Simulation summary

formula & system & theory & remark & Ru 3d5/2 core-level shift with respect to the substrate line [eV] & initial-state contribution to the Ru 3d5/2 core-level shift relative to the substrate peak [eV] & final-state term of ΔE$_{B}$(Ru 3d5/2) relative to the substrate peak [eV] \\
\hline
clean RuAl(110) surface & surface Ru atom (bonded to 6 Al and 4 Ru, and to C and Ga of the adsorbate; 0.2 Å above the adsorbate-free surface's top heavy atom; one of 2 alike) beside intact adsorbed GaMe3, adsorption density 1.00 nm⁻² & r2SCAN ΔSCF on r2SCAN+rVV10 geometries & its lab check passed, but had no case like this; at best metastable, as a reacted form is lower & 0.13 & 0.21 & -0.08 \\